First-principles data

Within HISS, TiPt$_{6}$Pd (P4/mmm) (at p = 15 GPa) is found to have a density of states within about 0.2 eV of the Fermi level of 0.601 states/eV per atom.